Simulation summary

HCOOH adsorbed on bare Rh(111), coverage 1.01 per nm², intact by vdW-DF2 (remark: at best metastable, as a reacted form is lower in r2SCAN+rVV10) -> length of the shortest adsorbate-to-surface O-Rh bond 2.28 angstrom